Simulation summary

With HSE06 on r²SCAN geometries, we obtain for a Ga atom (bonded to 4 O; 3.66 Å from the defect) at interstitial H (charge -1; as H on metal; nearest metals Ga at 1.9 Å, In at 1.9 Å, Ga at 3.2 Å, Ga at 3.2 Å and Ga at 3.4 Å) in amorphous InGaZnO4 (remark: such values missed their lab check; a learned potential made the glass; usually not the lowest form at this charge; includes a lasting rearrangement of the glass) a ⁷¹Ga C_Q of -14.6 MHz.